{"formula": "monoclinic FeSc2Ge2", "sg": "C2/m", "xc": "r2SCAN meta-GGA", "resistivity times mean free path along worst axis [×10⁻¹⁶ Ω m²]": 66.0}
{"formula": "Fe2NiPd6", "sg": "Fmmm", "xc": "r2SCAN meta-GGA", "resistivity times mean free path along worst axis [×10⁻¹⁶ Ω m²]": 13.7, "spin polarisation of current [%]": 60}